| Compound | Case | Method | Remark | Infrared intensity I⊥ (per cell, field perpendicular to the surface plane) [km/mol] |
|---|---|---|---|---|
| OH-terminated amorphous SiO₂ (4.1 OH nm⁻²) | band of the Si-O stretch of OH bonded to Si (the lower in wavenumber of 2 such; one mode per cell) at the reacting site after the step O-H* + SiMe2(NMe2)2 → O-SiMe(NMe2)2* + CH4, 1.5 nm² cell | rev-vdW-DF2 | not checked against measurements; one small patch, and a learned potential made the glass; the product may have lower forms | 4.7 |